First-principles data

When ordered Ba0.5Ca0.5ZrO3 (space group P4/mmm, tetragonal) is calculated with PBE, the density is 5.200 g/cm³, the mean distance to the nearest neighbour is 2.244 Å, the lattice constant a is 4.176 Å, the lattice constant c is 8.348 Å and the mean distance from the Ba site to its 12 nearest neighbours is 2.996 Å.